rearranged surface-fluorinated m-HfO$_{2}$(-111) slab bearing F, with a further 2 F substituted for each of 1.5 O atoms per nm², reaction O(surface) + 2 HF(g) → 2 F(surface) + H2O(g), 1.31 nm² surface cell | rev-vdW-DF2//r²SCAN+rVV10 (remark: not checked against measurements; a rebuilt layer, which a real surface needn't reach) | mean ΔE$_{rxn}$ from zero up to this coverage -1.17 eV | mean energy of reaction for raising the coverage from 0.8 per nm² to this value -1.23 eV
N-adsorbed Cu(100) (θ = 7.9 N/nm², initially adsorbate-free surface), reaction 1/2 N2(g) → N(surface), 1.01 nm² surface cell | r²SCAN+rVV10 (remark: this method missed its lab check) | mean ΔE$_{rxn}$ from zero up to this coverage 0.05 eV | mean energy of reaction for raising the coverage from 3.9 per nm² to this value 0.04 eV
rearranged form of hydroxylated hexagonal La2O3(0001), with OH, after adsorbing 3.3 HCl per nm², reaction HCl(g) → HCl(surface, split or whole), 1.20 nm² cell | rev-vdW-DF2//r²SCAN+rVV10 (remark: not checked against measurements; a rebuilt layer, which a real surface needn't reach) | mean ΔE$_{rxn}$ from zero up to this coverage -1.97 eV | mean energy of reaction for raising the coverage from 1.7 per nm² to this value -1.82 eV
initially clean β-Si$_{3}$N$_{4}$(10-10) with 1.5 N/nm² replaced by Cl (3 Cl per N), reaction N(surface) + 3 HCl(g) → 3 Cl(surface) + NH3(g), 1.32 nm² surface cell | HSE06//r²SCAN+rVV10 (remark: not checked against measurements; a rebuilt layer, which a real surface needn't reach) | mean ΔE$_{rxn}$ from zero up to this coverage -5.41 eV | mean energy of reaction for raising the coverage from 0.8 per nm² to this value -3.65 eV
hydroxylated bixbyite In$_{2}$O$_{3}$(111), with 3.4 bridging OH per nm², after replacing 1.1 OH per nm² by Br, reaction OH(surface) + 1/2 Br2(g) → Br(surface) + 1/2 O2(g) + 1/2 H2(g), 1.78 nm² surface cell | RPBE//r²SCAN+rVV10 (remark: not checked against measurements) | mean ΔE$_{rxn}$ from zero up to this coverage 0.86 eV
initially bare Al(111), after adsorbing 10.9 O per nm², reaction O(g) → O(surface), 0.83 nm² cell | RPBE//r²SCAN+rVV10 (remark: r2SCAN+rVV10 missed its lab check) | mean ΔE$_{rxn}$ from zero up to this coverage -7.08 eV
initially bare Ge(100), with buckled dimers (p(2×2)), after adsorbing 6.3 HCl per nm², reaction HCl(g) → HCl(surface, split or whole), 1.28 nm² cell | r²SCAN+rVV10 (remark: this method missed its lab check on metals; a rebuilt layer, which a real surface needn't reach) | mean ΔE$_{rxn}$ from zero up to this coverage -1.19 eV | mean energy of reaction for raising the coverage from 4.7 per nm² to this value -0.26 eV
N-adsorbed RuAl(110) (θ = 1.0 N/nm², initially adsorbate-free surface), reaction N(g) → N(surface), 1.00 nm² surface cell | RPBE//r²SCAN+rVV10 (remark: r2SCAN+rVV10 missed its lab check; r2SCAN+rVV10's magnetism here may be an artefact) | mean ΔE$_{rxn}$ from zero up to this coverage -5.47 eV
reorganized amorphous SiO$_{2}$ surface with F after removal of 1.4 O/nm² and addition of 2 F in place of each, reaction O(surface) + F2(g) → 2 F(surface) + 1/2 O2(g), 1.45 nm² surface cell | r²SCAN+rVV10 (remark: not checked against measurements; one patch of a glass that a learned potential made) | mean ΔE$_{rxn}$ from zero up to this coverage -4.39 eV
AlN(10-10) from a bare start, with 3.2 N per nm² substituted, each by 3 F, reaction N(surface) + 3 HF(g) → 3 F(surface) + NH3(g), 0.93 nm² surface cell | RPBE//r²SCAN+rVV10 (remark: not checked against measurements) | mean ΔE$_{rxn}$ from zero up to this coverage -5.37 eV | mean energy of reaction for raising the coverage from 2.2 per nm² to this value -4.46 eV
initially bare amorphous Al$_{2}$O$_{3}$ slab with 7.2 O/nm² removed and 2 F added in place of each, reaction O(surface) + F2(g) → 2 F(surface) + 1/2 O2(g), 1.11 nm² surface cell | HSE06//r²SCAN+rVV10 (remark: not checked against measurements; a rebuilt layer, which a real surface needn't reach; one patch of a glass that a learned potential made; the slab may be too thin) | mean ΔE$_{rxn}$ from zero up to this coverage -4.98 eV
Cl-adsorbed Mo(100) (θ = 15.2 Cl/nm², initially adsorbate-free surface), reaction Cl(g) → Cl(surface), 0.79 nm² surface cell | r²SCAN+rVV10 (remark: this method missed its lab check; a rebuilt layer, which a real surface needn't reach; r2SCAN+rVV10's magnetism here may be an artefact) | mean ΔE$_{rxn}$ from zero up to this coverage -3.70 eV
hydroxylated wz-ZnO(0001) with a bridging OH density of 5.6 nm⁻², after 1.8 nm⁻² of the OH were replaced by F, reaction OH(surface) + 1/2 F2(g) → F(surface) + 1/2 O2(g) + 1/2 H2(g), 1.08 nm² surface cell | rev-vdW-DF2//r²SCAN+rVV10 (remark: not checked against measurements; the polar slab has an unscreened field) | mean ΔE$_{rxn}$ from zero up to this coverage -0.74 eV
a-InGaZnO$_{4}$ with surface OH (rearranged structure) after OH → Br exchange at 6.9 sites/nm², reaction OH(surface) + HBr(g) → Br(surface) + H2O(g), 1.16 nm² surface cell | rev-vdW-DF2//r²SCAN+rVV10 (remark: not checked against measurements; a rebuilt layer, which a real surface needn't reach; one patch of a glass that a learned potential made) | mean ΔE$_{rxn}$ from zero up to this coverage -0.51 eV | mean energy of reaction for raising the coverage from 5.2 per nm² to this value -0.20 eV
TiN(111), with a full layer of O in the places of the next N, after adsorbing 19.4 F per nm², reaction F(g) → F(surface), 0.93 nm² cell | rev-vdW-DF2//r²SCAN+rVV10 (remark: not checked against measurements; a rebuilt layer, which a real surface needn't reach) | mean ΔE$_{rxn}$ from zero up to this coverage -4.48 eV
F-doped monolayer MoS$_{2}$, F substituting for S at 1.4 nm⁻², reaction S(surface) + HF(g) + 1/2 H2(g) → F(surface) + H2S(g), 1.40 nm² surface cell | rev-vdW-DF2//r²SCAN+rVV10 (remark: not checked against measurements) | mean ΔE$_{rxn}$ from zero up to this coverage 2.21 eV
Br-adsorbed Pt(111) (θ = 3.7 Br/nm², initially adsorbate-free surface), reaction 1/2 Br2(g) → Br(surface), 0.80 nm² surface cell | rev-vdW-DF2//r²SCAN+rVV10 (remark: r2SCAN+rVV10 missed its lab check; r2SCAN+rVV10's magnetism here may be an artefact) | mean ΔE$_{rxn}$ from zero up to this coverage -1.45 eV | mean energy of reaction for raising the coverage from 1.2 per nm² to this value -1.40 eV
GaN(0001) (initially 0.75 ML NH$_{2}$ + 0.25 ML NH$_{3}$ filling the Ga top sites) with 1.0 F atoms per nm² in place of NH$_{2}$, reaction NH2(surface) + HF(g) → F(surface) + NH3(g), 1.05 nm² surface cell | rev-vdW-DF2//r²SCAN+rVV10 (remark: not checked against measurements; the polar slab has an unscreened field) | mean ΔE$_{rxn}$ from zero up to this coverage -1.25 eV
F-adsorbed InP(110) (θ = 1.4 F/nm², initially adsorbate-free surface), reaction 1/2 F2(g) → F(surface), 1.47 nm² surface cell | r²SCAN+rVV10 (remark: this method missed its lab check on metals) | mean ΔE$_{rxn}$ from zero up to this coverage -3.12 eV
H-terminated Si(110) (one H per top Si atom) with 9.6 H per nm² additionally adsorbed, reaction H(g) → H(surface), 1.25 nm² surface cell | HSE06//r²SCAN+rVV10 (remark: r2SCAN+rVV10 missed its lab check on metals; a rebuilt layer, which a real surface needn't reach) | mean ΔE$_{rxn}$ from zero up to this coverage -2.19 eV
initially clean monoclinic ZrO$_{2}$(-111) with 1.5 O atoms per nm² replaced by S, reaction O(surface) + H2S(g) → S(surface) + H2O(g), 1.33 nm² surface cell | r²SCAN+rVV10 (remark: not checked against measurements) | mean ΔE$_{rxn}$ from zero up to this coverage -0.40 eV | mean energy of reaction for raising the coverage from 0.8 per nm² to this value -0.32 eV
initially bare MgO(100) surface at HBr coverage of 11.4 nm⁻², reaction HBr(g) → HBr(surface, split or whole), 1.41 nm² surface cell | RPBE//r²SCAN+rVV10 (remark: not checked against measurements; a rebuilt layer, which a real surface needn't reach) | mean ΔE$_{rxn}$ from zero up to this coverage -0.64 eV | mean energy of reaction for raising the coverage from 8.5 per nm² to this value -0.06 eV
N-adsorbed Ni(100) (θ = 16.7 N/nm², initially adsorbate-free surface), reaction N(g) → N(surface), 0.96 nm² surface cell | rev-vdW-DF2//r²SCAN+rVV10 (remark: r2SCAN+rVV10 missed its lab check; a rebuilt layer, which a real surface needn't reach; its electronic state is in doubt) | mean ΔE$_{rxn}$ from zero up to this coverage -5.52 eV
(010) face of orthorhombic NiSi (Pnma, b shortest), initially bare, with bromine adsorbed at an areal density of 3.5 atoms nm⁻², reaction HBr(g) → Br(surface) + 1/2 H2(g), 1.13 nm² surface cell | rev-vdW-DF2//r²SCAN+rVV10 (remark: not checked against measurements; a rebuilt layer, which a real surface needn't reach; the starting surface has a lower form) | mean ΔE$_{rxn}$ from zero up to this coverage -1.42 eV